With DFT (PBEsol), we obtain for a neutral Al-on-Ga antisite (site 2 of 2) in Ga4Al3As7 (space group R3) (42-atom cell, from the pure elements) a formation energy of -0.2 eV. Calculations on a neutral Sn vacancy in IrSn4 (space group C2/m) (30-atom cell, Ir-rich) with PET-MAD-S 1.6 (machine-learned potential) yield a formation energy of 0.6 eV. Calculations on a neutral Zr monovacancy (V_Zr) in ZrNbB₂ (space group No. 38) (28-atom cell, from the pure elements) with r2SCAN+D3(BJ)-ATM yield a formation energy of 5.4 eV. With HSE06 hybrid DFT, we obtain for the neutral Zn self-interstitial (Znᵢ) in LaCo₂Zn₅ (space group No. 71) (32-atom cell, from the pure elements) (remark: doubtful: it includes the strain energy of another functional's geometry) a formation energy of 1.3 eV. Calculations on a neutral Sn monovacancy (V_Sn) (site 1 of 3) in Ca₂AgZn₃Sn₄ (space group No. 115) (30-atom cell, from the pure elements) with PET-OMAD-S (machine-learned potential) (remark: doubtful: a label or description may not fit the structure that was computed) yield a formation energy of 0.5 eV. Calculations on a neutral Sr monovacancy (V_Sr) in a sheet of SrO₄Cl₂ (28-atom cell, from the pure elements) with HSE06 hybrid DFT (remark: doubtful: it includes the strain energy of another functional's geometry) yield a formation energy of 8.3 eV. With r2SCAN+SOC, we obtain for the neutral Au self-interstitial (Auᵢ) in KAuCdSe₂ (space group No. 2) (30-atom cell, from the pure elements) (remark: doubtful: it includes the strain energy of another functional's geometry) a formation energy of 1.8 eV. Calculations on a neutral Sn monovacancy (V_Sn) (site 3 of 3) in Sn₄S₃SeTe₄ (space group No. 8) (48-atom cell, from the pure elements) with r2SCAN meta-GGA yield a formation energy of 1.0 eV. Calculations on a neutral Ni antisite on the Cu site (Ni_Cu) in NiCu₂In (space group No. 123) (32-atom cell, from the pure elements) with MACE-MPA-0 (machine-learned potential) yield a formation energy of -0.1 eV. Calculations on the neutral In self-interstitial (Inᵢ) in Mg₁₄InBi (space group No. 187) (48-atom cell, from the pure elements) with r2SCAN+SOC (remark: doubtful: it includes the strain energy of another functional's geometry) yield a formation energy of 1.7 eV. Calculations on a neutral W monovacancy (V_W) in ZrW₂MoS₈ (space group No. 8) (24-atom cell, from the pure elements) with HSE06+D3(BJ) (remark: doubtful: it includes the strain energy of another functional's geometry) yield a formation energy of 6.7 eV. With MACE-MPA-0 (machine-learned potential), we obtain for a neutral Ti monovacancy (V_Ti) in Ti₂Rh₆B (space group No. 225) (36-atom cell, from the pure elements) a formation energy of 4.3 eV.